{"compound": "amorphous InGaZnO4 of low density (5.24 g/cm³)", "system": "O atom (bonded to 2 In and 1 Ga at 1.83 to 2.11 Å), defect-free, quenched sample 1", "method": "HSE06 on r2SCAN geometries", "remark": "such values missed their lab check; a learned potential made the glass", "¹⁷O quadrupolar coupling constant C_Q [MHz]": 6.14}